Q: What does B3LYP-D4/C-PCM give for the Ge–H bond-breaking reaction of SiGe with HF in aqueous media (cluster model: Ge(SiH3)(OH)2–H) (3 further explicit waters, etchant at 1 mol/L, direct path with no adduct) (remark: this method missed its lab check; a lower path may exist; ωB97M-V's barriers for Ge and SiGe are far above those from measured etch rates)?
A: The free energy rise between the two structures that determine the ωB97M-V barrier (25 °C) is 114.0 kJ/mol.

Q: What does RPBE//rev-vdW-DF2 give for CCN(ads) → C2(ads) + N(ads) on the Ru(10-15) surface (remark: not checked against measurements)?
A: The ΔE of reaction with adsorbates at infinite separation is -0.86 eV.

Task: estimate the r2SCAN on HSE06 geometries result for N on O's site next to a vacancy of O in Si2N2O (Cmc21) (charge +2, spin 1/2, about Cs symmetry, nucleus: Si with 4 N at 1.68 to 1.75 Å, 1.68 Å from the atom with the most spin, mean of 2 alike) (remark: the isotropic part lacks core polarization).
Answer: isotropic HFCC of ²⁹Si 35.2 MHz and anisotropic part b of the silicon-29 hyperfine interaction (where A∥ = a + 2b) -0.88 MHz

Q: What does r²SCAN give for a free-standing (100) slab, 0.62 nm thick, of cubic Au (#225) (3 atomic layers, 300 K, current along [011]) (remark: not checked against measurements)?
A: The ballistic conductance normalised to width is 7.68 G₀/nm, the area-specific ballistic conductance G_bal/A is 0.961 ×10¹⁵ S/m², the (G_bal/A)/(G_bal/A)_bulk is 1.06 and the bulk-normalized conductivity (CRTA, same τ as bulk) is 1.10.